Simulation summary

According to HSE, LaCoNb2O7Br [P4/mmm] (-0.75% (001) biaxial strain) has a magnetization M of 0.25 μB per atom.

According to HSE, AlInB8P6Sb4 [Pm] (+2% uniaxial strain along [010], other dimensions held) has a mean nearest-neighbour distance of 2.070 Å, a shortest Sb–X distance (X in the first shell) of 2.205 Å and a largest Sb–ligand distance in the first coordination shell of 2.263 Å.

According to GGA-PBEsol, BaCa3Ge4O12 [Pm] (-2.4% (100) biaxial strain) has a V/N of 10.5 Å³ per atom.

According to rMS-RPBEl, Pd2CuIn [P4/mmm] has a density of electronic states g(E) within roughly 0.2 eV on either side of the Fermi level of 0.211 states/eV per atom and a mean Fermi velocity ⟨v_F⟩ of 6.283 10⁵ m/s.

According to r²SCAN, La2AsSe [C2/c] has a V/N of 29.1 Å³ per atom.

At the r²SCAN level, Ga5N3As2 [R3m] (remark: doubtful: it includes the strain energy of another functional's geometry) shows a ΔH_f of -0.23 eV atom⁻¹.

At the Stillinger-Weber (force field) level, Zn4STe3 [P3m1] (remark: without LO-TO splitting) shows a highest phonon wavenumber at q = 0 (without LO–TO splitting) of 403 cm⁻¹.

At the EV93 level, gadolinium stannate [C2/m] shows a magnetization M of 1.27 μB per atom.